DFT results

rhombohedral Ge3C [R3m], -0.75% uniaxial deformation along [11-20]; DFT (r2SCAN) (remark: doubtful: the average over energy may be far from the value at the Fermi level itself, and can even change the other way); density of states within about 0.2 eV of the Fermi level: 0.112 states/eV per atom